Calculated properties

w-AsB was studied in HSE06+D3, where its formation energy from the elements equals -0.1 eV atom⁻¹.

triclinic MoO6W (space group P1, No. 1) was studied in r2SCAN+U, where its formation energy from the elements equals -2.0 eV atom⁻¹.

Within r2SCAN+rVV10, LiNiGa2 (space group Fm-3m) is found to have a formation energy from the elements of -0.4 eV atom⁻¹.

monoclinic Be2HP (space group P21/c, No. 14) was studied in r2SCAN+rVV10, where its formation energy from the elements equals -0.2 eV atom⁻¹.

Within r2SCAN, Sc3SiS2 (space group Immm) is found to have a formation energy from the elements of -1.7 eV atom⁻¹.

Within r2SCAN+rVV10, tetragonal Bi2SnSr (space group I-42d, No. 122) is found to have a formation energy from the elements of -0.3 eV atom⁻¹.

Within r2SCAN, tetragonal Bi2BrClDy2O8Pr2 (space group P4mm, No. 99) is found to have a formation energy from the elements of -2.9 eV atom⁻¹.

Within r2SCAN, tetragonal AsCoK (space group P4/nmm, No. 129) is found to have a formation energy from the elements of -0.3 eV atom⁻¹.

Within r2SCAN+rVV10, Y2RhIrTe2 (space group I-42d) is found to have a formation energy from the elements of -1.1 eV atom⁻¹.

ScHfNb4 (space group P-3m1) was studied in PBEsol, where its formation energy from the elements equals 0.1 eV atom⁻¹.

Within r2SCAN+rVV10, orthorhombic Cs2NiSn2Te9Tl2 (space group Fmmm, No. 69) is found to have a formation energy from the elements of -0.4 eV atom⁻¹.

Within r2SCAN, NF3 (space group P63mc) is found to have a formation energy from the elements of -0.5 eV atom⁻¹.